Computed values

1. Ti(CH3)Cl* → Ti(CH3)* + Cl* on C49 TiSi2(021) (Si-terminated, a < c < b setting): optB88-vdW//rev-vdW-DF2 (remark: the same calculation in rev-vdW-DF2 missed its lab check) activation energy from the adsorbed reactant 0.81 eV